DFT results

| Compound | Space group | Functional | Volume [Å³ per atom] |
|---|---|---|---|
| Co4CuAl3 | P4mm | PET-OMat-S (machine-learned potential) | 12.2 |